Simulation summary

Formula & Symmetry & System & Theory & Result \\
\hline
(100) ordered Cd₀.₈Hg₀.₂O surface & C2/m & 14.4 Å film & HSE06 & conduction band minimum below the vacuum level 4.59 eV \\
VRh₂Ga & P4/mmm & - & r²SCAN-L & electronic density of states near the Fermi level (within about 0.2 eV) 0.667 states/eV per atom; mean Fermi velocity ⟨v_F⟩ 4.445 10⁵ m/s \\
ordered Zr₀.₂₅Ti₀.₇₅Si₀.₈₇₅Ge₀.₁₂₅ & Cm & neutral Vac_Si defect (site 3 of 5), 32-atom cell, from the pure elements & r²SCAN & formation energy E_f 2.75 eV \\
Al₂NP & Pmc2₁ & C_P defect, 25% C & HSE06 & calculated widest band gap in the vicinity of the Fermi level 0.931 eV; calculated highest occupied to lowest unoccupied eigenvalue gap 0.000 eV \\